First-principles data

PBEsol gives the (11-20) surface of SnSiGe2 (R3m) (8.2 Å film, hydrogen-capped) an electron affinity of 3.51 eV.
revPBE gives rhombohedral La$_{2}$YH$_{6}$F$_{3}$ (No. 166) an electron effective mass m* of 0.45 mₑ.
PBE gives hexagonal RbScO$_{2}$ (No. 194) a heat of formation of -2.65 eV per atom.
PBEsol predicts that rhombohedral Na$_{2}$VBiO$_{6}$ (No. 146) has an electron effective mass m* of 0.55 mₑ.